In3Mg4 (space group P63/m, No. 176), Pb substitutional on Mg (Pb_Mg) (next to 9 In and 3 Mg), site fraction 1/16; PET-MAD-S 1.6 (machine-learned potential); substitutional energy: 0.32 eV